* Ca8As4BrClI2 (space group P2/m): LDA (remark: doubtful: it includes the strain energy of another functional's geometry) mixing energy relative to Ca4As2BrI and Ca4As2ClI in the R-3m structure 1.502 meV atom⁻¹